1. V9TiRe2 (Cmmm): optB88-vdW (remark: doubtful: it includes the strain energy of another functional's geometry) mixing energy relative to V₃Re and V₃Ti in the P4/mmm structure -6.068 meV/atom